DFT results

| Compound | Symmetry | System | Method | Result | lab value |
|---|---|---|---|---|---|
| Pd5Se | C2/m | - | r²SCAN | ε2^inter(3 eV) 12; ε2^inter(5 eV) 5.6 | - |
| TiNb7 | I4/mmm | - | r²SCAN | elastic stiffness constant C11 198 GPa; elastic stiffness constant C12 165 GPa; elastic stiffness constant C13 132 GPa; elastic stiffness constant C33 227 GPa; elastic stiffness constant C44 7.0 GPa; elastic stiffness constant C66 50.2 GPa | - |
| Pd12ZnAl3 | P4/mmm | - | r²SCAN | ε2^inter(0.5 eV) 53; ε2^inter(0.75 eV) 33; ε2^inter(1 eV) 28; ε2^inter(1.25 eV) 23; ε2^inter(1.5 eV) 21; ε2^inter(2 eV) 31 | - |
| K2Zr(OH)6 | R-3 | - | r²SCAN | per-atom electron population of the occupied K(3p) states 6.0; barycentre of the filled part of the K 3p band referenced to the valence band edge Ev -10.97 eV; per-atom electron population of the occupied Zr(4d) states 1.8; barycentre of the filled part of the Zr 4d band referenced to the valence band edge Ev -2.60 eV; per-atom electron population of the occupied O(2p) states 5.1; barycentre of the filled part of the O 2p band referenced to the valence band edge Ev -1.68 eV | - |
| CuSc2B4O10 | P2_1/c | - | r2SCAN+U | avg. spin mag. moment per Cu (own + induced) 1 μB | - |
| Ti2NbAlB8 | P6/mmm | - | r²SCAN | B0 245 GPa | - |
| KMnCrCl5 | C2/c | - | r2SCAN+U+rVV10 shifted to the HSE06 gap | static index of refraction (electronic only) 1.70; high-frequency dielectric constant 2.88; n(589 nm) 1.72; zero-frequency electronic birefringence Δn(0) 0.052; birefringence Δn at 589 nm 0.059; reciprocal dispersive power 38 | - |
| Sr2Rh2Ga | Immm | - | r²SCAN | average interband dielectric loss factor ε″ over the 800–2500 nm band 19 | - |
| Ca2RhPtP2 | Pmc2_1 | - | r²SCAN | ε2^inter(3 eV) 9.3; ε2^inter(5 eV) 5.7 | - |
| BaAu2Sn2 | I4/mmm | - | r²SCAN | per-atom electron population of the occupied Sn(5p) states 2.9; centroid of the occupied Sn 5p PDOS (EF = 0) -3.02 eV | - |
| RuOClF | Imm2 | - | HSE | largest unsigned sphere-projected magnetic moment among ruthenium sites 0.79 μB | - |
| perovskite yttrium manganate | - | - | r2SCAN+U | magnetic moment 0.80 μB/atom | YMnO3 (hexagonal, P63cm): saturation moment per atom = 0.04 μB (in a saturating field, average per Mn over oxygen-deficient strained film on Al2O3 with coexisting ferromagnetic and antiferromagnetic regions, SQUID magnetometry) |
| epsilon-NiIn | P6/mmm | - | r²SCAN | CIE L* 79; CIELAB red-green coordinate a* 1; colour coordinate b* 10; CIE 1976 a,b chroma 10 | - |
| Y4In3Te8 | C2/m | - | r2SCAN+rVV10 | ΔEf -1.15 eV per atom | - |
| TaNiGe | Pnma | - | r²SCAN | per-atom electron population of the occupied Ge(4p) states 3.2; centroid of the occupied Ge 4p PDOS (EF = 0) -4.36 eV | - |
| Hf6CoGa2 | P-62m | - | r²SCAN | ωp 3.71 eV; √⟨v_F²⟩ 3.00 ×10⁵ m/s; λ × ρ0 12.4 ×10⁻¹⁶ Ω m²; smallest principal plasma frequency 2.18 eV; largest principal plasma frequency 5.64 eV; ρ × λ (best axis) 6.21 ×10⁻¹⁶ Ω m² | - |
| LuSnSbO6 | P312 | 121Sb Mössbauer spectroscopy | r²SCAN | δ(Sb) relative to InSb 8.14 mm/s; Mössbauer quadrupole coupling of antimony -1.77 mm/s; electric field gradient Vzz at Sb 4.03 ×10²¹ V/m²; EFG asymmetry (Sb) 0.00 | - |
| Ca5AlTi3NbSi5O25 | P-1 | - | r²SCAN | m*_DOS (electrons) 3.0 m_e; 300 K effective density of conduction-band states NC 1.3e+20 cm⁻³; energy offset of the second conduction band from the first 0.02 eV; hole mass 7.1 m_e; mh* (DOS) 7.4 m_e; valence band effective density of states Nv at 300 K 5e+20 cm⁻³ | - |
| Ba3Pd2Sn4 | C2/m | - | r²SCAN | ΔEf -0.75 eV per atom | - |
| NiAuO2 | R-3m | - | r2SCAN+U | wavelength of the dip in reflectivity 620 nm; minimum reflectance of the dip 11 % | - |
| Li4MnH6 | Im-3m | - | HSE | theoretical lowest direct bandgap 2.73 eV | - |
| Hf2MnSi2 | P4/mbm | - | r²SCAN | ωp 2.97 eV; √⟨v_F²⟩ 3.61 ×10⁵ m/s; λ × ρ0 21.1 ×10⁻¹⁶ Ω m²; smallest principal plasma frequency 2.53 eV; largest principal plasma frequency 3.17 eV; ρ × λ (best axis) 18.8 ×10⁻¹⁶ Ω m² | - |
| SrAgScSe3 | Pnma | - | r²SCAN | V/N 24.3 A^3/atom | - |
| Ra3Sc2S6 | I4/mmm | - | r2SCAN+rVV10 | avg. Bader vol. (Ra) 31.0 Å³; avg. Bader vol. (Sc) 11.1 Å³; avg. Bader vol. (S) 33.4 Å³ | - |